Simulation summary

With LAK ΔSCF on r2SCAN geometries, we obtain for an O atom (of a hydroxyl; neighbours In at 2.14 Å (which has 5 O), Zn at 2.46 Å (5 O), In at 2.48 Å (6 O), In at 2.52 Å (6 O); H at 1.012 Å; 1.01 Å from the defect) at interstitial H (charge -1; as a hydroxyl; nearest metals In at 2.6 Å, In at 2.7 Å, In at 2.8 Å, In at 2.9 Å and In at 2.9 Å) in amorphous ternary oxide containing indium and zinc in a mole ratio of 5 to 1 (remark: a learned potential made the glass; it may ionize in a larger cell; metals trap two of the electrons, and in HSE06 such forms are almost never as stable as charge +1; includes a lasting rearrangement of the glass; without the cell's charged background, about 0.2 eV higher per unit of positive charge) a XPS chemical shift ΔEb of the O 1s level relative to its mean in the defect-free film of 1.54 eV.

Calculations on an O atom (neighbours Ga at 1.93 Å (which has 4 O), Ga at 1.96 Å (4 O), Ga at 1.97 Å (4 O), Ga at 2.13 Å (5 O); 2.21 Å from the defect) at an O vacancy (charge +2; the missing O was bonded to 2 Ga and 1 Zn; nearest metals Ga at 1.8 Å, Zn at 2.0 Å, Ga at 2.1 Å, Ga at 3.3 Å and Ga at 3.7 Å) in a-InGaZnO4 at a low density of 5.53 g/cm³ with HSE06 ΔSCF on r2SCAN geometries (remark: not checked against measurements; a learned potential made the glass; without the cell's charged background, about 0.2 eV higher per unit of positive charge) yield a XPS chemical shift ΔEb of the O 1s level relative to its mean in the defect-free film of 1.58 eV.

With r2SCAN ΔSCF, we obtain for an O atom (neighbours Ga at 1.84 Å (which has 4 O), In at 2.11 Å (5 O), In at 2.21 Å (6 O); 2.57 Å from the defect) at an O vacancy (charge 0; the missing O was bonded to 2 In and 2 Ga; nearest metals Ga at 1.8 Å, In at 1.9 Å, Ga at 2.2 Å, In at 2.7 Å and Ga at 3.3 Å) in amorphous ternary oxide containing indium and gallium in a mole ratio of 3 to 1 (remark: not checked against measurements; a learned potential made the glass; it may ionize in a larger cell) a XPS chemical shift ΔEb of the O 1s level relative to its mean in the defect-free film of 0.12 eV.

Calculations on an O atom (bonded to C; accepting an H bond from O; one of 2 alike) of intact adsorbed Mo(CO)6 on hydroxylated monoclinic HfO2(-111) surface (2.3 terminal OH/nm², 2.3 bridging OH/nm²) (adsorbate coverage of 0.76 per nm²) with HSE06 ΔSCF on r2SCAN+rVV10 geometries (remark: not checked against measurements; a bond of the surface opens) yield a core-level O 1s binding-energy shift (relative to O bonded to C in gaseous hexacarbonylmolybdenum) of -1.39 eV.

With HSE06 ΔSCF on r2SCAN geometries, we obtain for an O atom (neighbours Ga at 1.84 Å (which has 3 O), In at 2.13 Å (6 O), In at 2.15 Å (6 O); 3.07 Å from the defect) at an O vacancy (charge 0; the missing O was bonded to 1 In, 1 Ga and 1 Zn; nearest metals Zn at 1.5 Å, Ga at 1.7 Å, In at 2.1 Å, Ga at 2.9 Å and Zn at 3.5 Å) in amorphous multicomponent oxide with In, Ga and Zn cations in a mole ratio of 2:1:1 (remark: not checked against measurements; a learned potential made the glass) a XPS chemical shift ΔEb of the O 1s level relative to its mean in the defect-free film of -0.28 eV.

With HSE06 ΔSCF on r2SCAN geometries, we obtain for an O atom (neighbours Ga at 1.79 Å (which has 4 O), Ga at 1.98 Å (5 O), Ga at 1.98 Å (5 O); 2.69 Å from the defect) at interstitial H (charge -1; as H on metal; nearest metals Ga at 1.7 Å, Ga at 1.8 Å, Ga at 3.2 Å, Ga at 3.3 Å and Ga at 3.6 Å) in amorphous ternary oxide containing gallium and zinc in a mole ratio of 2 to 1 (remark: not checked against measurements; a learned potential made the glass; usually not the lowest form at this charge; includes a lasting rearrangement of the glass; without the cell's charged background, about 0.2 eV higher per unit of positive charge) a XPS chemical shift ΔEb of the O 1s level relative to its mean in the defect-free film of 0.08 eV.

With r2SCAN ΔSCF, we obtain for an O atom (of a hydroxyl; neighbours Zn at 1.94 Å (which has 5 O), In at 2.11 Å (5 O); H at 1.017 Å; 1.02 Å from the defect) at interstitial H (charge +1; as a hydroxyl; nearest metals Zn at 2.3 Å, In at 2.4 Å, Ga at 2.5 Å, Zn at 2.7 Å and In at 3.0 Å) in amorphous multicomponent oxide with In, Ga and Zn cations in a mole ratio of 4:2:3 (remark: a learned potential made the glass; includes a lasting rearrangement of the glass; without the cell's charged background, about 0.2 eV higher per unit of positive charge) a XPS chemical shift ΔEb of the O 1s level relative to its mean in the defect-free film of 0.64 eV.

With PBEsol ΔSCF on r2SCAN geometries, we obtain for a vacancy on the O sublattice (V_O) in monoclinic HfZrO4 (hafnium zirconate) (Pc) (polar orthorhombic phase, Hf and Zr in alternate (001) planes, charge 0, on the O site with 2 Hf at 2.12 to 2.24 Å and 2 Zr at 2.15 to 2.26 Å, atom: O with 2 Hf at 2.10 to 2.17 Å and 2 Zr at 2.17 to 2.33 Å, 2.4 Å from the defect) (remark: such values missed their lab check) an O 1s binding energy shift with respect to the corresponding site in the pristine bulk of 0.11 eV and an O 1s BE shift referenced to the mean over O sites in the pristine host of 0.34 eV.

With PBEsol ΔSCF on HSE06 geometries, we obtain for an O atom (bonded to 2 Si at 1.61 to 1.68 Å with an angle of 131°; 3.1 Å from the defect's centre; 1.4 Å into the amorphous SiO2 from the interface) at a Si dangling bond (backed by three Si, a centre of the Pb family) (charge -1; 0.7 Å into the Si from the interface) in a stack of SiO2 on Si(001) under 1.5% biaxial tension (remark: atoms' shifts narrowly missed their lab check; one small model of the interface) a ΔEB(O 1s) relative to the same atom in the defect-free system of -0.62 eV, a contribution of initial-state effects to the oxygen 1s XPS shift compared with the same atom without the defect of -0.57 eV and a final-state (screening) contribution to the O 1s binding energy shift relative to the same atom in the defect-free structure of -0.05 eV.

With r2SCAN ΔSCF on HSE06 geometries, we obtain for an O atom (bonded to 1 Al at 1.88 Å and 2 Hf at 2.05 to 2.16 Å; 2.8 Å from the defect's centre; 1.7 Å into the amorphous HfO2 from the interface) at an O vacancy (charge +2; 3.1 Å into the amorphous HfO2 from the interface) in a stack of amorphous Al2O3 with an amorphous HfO2 overlayer (remark: atoms' shifts narrowly missed their lab check; one small model of the interface) a ΔEB(O 1s) relative to the same atom in the defect-free system of 0.83 eV.

Calculations on an O atom (neighbours Ga at 1.86 Å (which has 4 O), Zn at 1.97 Å (4 O), In at 2.04 Å (5 O); 3.13 Å from the defect) at an O vacancy (charge 0; the missing O was bonded to 1 In and 2 Ga; nearest metals Ga at 1.5 Å, Ga at 1.6 Å, In at 2.3 Å, Zn at 3.1 Å and Ga at 3.4 Å) in amorphous In-Ga-Zn oxide (In:Ga:Zn = 1:1:2) with HSE06 ΔSCF on r2SCAN geometries (remark: not checked against measurements; a learned potential made the glass) yield a XPS chemical shift ΔEb of the O 1s level relative to its mean in the defect-free film of 0.09 eV.

With HSE06 ΔSCF, we obtain for an O atom (bonded to 2 Si at 1.59 to 1.60 Å with an angle of 148°; 5.6 Å into the amorphous SiO2 from the interface) in a stack of SiO2/GaN(1-100) (remark: atoms' shifts narrowly missed their lab check; one small model of the interface) an O 1s core-level shift with respect to the mean binding energy in the a-SiO2 interior of 0.05 eV.